Computed values

Q: What does r2SCAN give for La2Ir4CuSb3 (lanthanum iridium copper antimonide) (P-4m2, no. 115)?
A: The G is 49.8 GPa, the Young's modulus is 134 GPa, the Poisson's ratio (μ) is 0.35, the volumetric mass density is 11.8 g/cm3, the bulk modulus (K) is 148 GPa and the elastic anisotropy index Aᵁ is 0.12.

Task: estimate the r2SCAN+U result for RaCr(AsO4)2 (C2/m, no. 12).
Answer: highest spin moment in any atom-centred sphere 1.73 μ_B

Task: estimate the r2SCAN+rVV10 result for Nb2Se2ICl (Imm2).
Answer: calculated lowest direct energy gap with spin–orbit effects 0.26 eV

Task: estimate the r2SCAN result for Sr3Rh2Zn intermetallic (R-3c, no. 167).
Answer: real part ε_1 of the complex permittivity for 633 nm light -0.51 and imaginary part of the dielectric function at 633 nm 11

Task: estimate the r2SCAN result for ZnCr5Se8 (F-43m).
Answer: g(E_F) 0.40 per eV per atom

Task: estimate the r2SCAN result for YScPtAu intermetallic (F-43m, no. 216).
Answer: plasma energy ħω_p 5.94 eV, RMS Fermi velocity 6.44 ×10⁵ m/s and ρ_0λ product 9.32 ×10⁻¹⁶ Ω m²

Task: estimate the r2SCAN+rVV10 shifted to the HSE06 gap result for Tl3Nd2TbTe6 (C2/m).
Answer: long-wavelength index of refraction 3.01, electronic dielectric constant 9.05, index of refraction at 589 nm 3.56, birefringence Δn at long wavelengths 0.029, refractive-index anisotropy at 589 nm 0.023 and optical absorption edge at 1 μm⁻¹ (direct transitions only) 2.20 eV

Task: estimate the r2SCAN + spin-orbit coupling result for Ag3SbCl2F6 (C2/m, no. 12).
Answer: valence-band spin splitting Δ_v 0.00 meV, VB spin-splitting coefficient α 0.00 eV Å, conduction band spin-splitting energy 0.00 meV and SOC-induced spin-splitting parameter α (conduction band) 0.00 eV Å

Task: estimate the r2SCAN+U result for rubidium hexafluorotungstate(V) (RbWF6) (P-1, no. 2).
Answer: C44 13.1 GPa, C55 12.2 GPa, C66 12.0 GPa, C14 2.0 GPa, C15 -3.9 GPa and C16 -3.6 GPa

Q: What does r2SCAN give for K2LiOCl (P4/mmm, no. 123)?
A: The effective mass of electrons is 0.48 m0.

Q: What does r2SCAN give for Y4Rh5In intermetallic (P4/mmm, no. 123)?
A: The position of the reflectivity dip is 460 nm and the minimum reflectance of the dip is 32 %.

Task: estimate the r2SCAN+rVV10 result for CmOI (P4/nmm, no. 129).
Answer: hole effective mass m_h* in the (001) plane 0.79 m0 and c-axis hole effective mass 9.1 m0